Simulation summary

When Si: the Si(001) surface with 2 P and 4 H added, structure ee3c59 is calculated with PBEsol, the total energy change from the initial state is 1.19 eV. We ran PBEsol on HfO2: polar orthorhombic HfO2 with 1 La, 1 O and 1 Ta added, and 2 Hf removed, in charge state −2, structure a9087d and found that its total energy change from the initial state is -0.41 eV. When SiC: 4H-SiC with 1 C, 1 O and 1 P added, in charge state −1, structure 8e7f94 is calculated with DFT (r2SCAN), the total energy change from the initial state is -7.79 eV.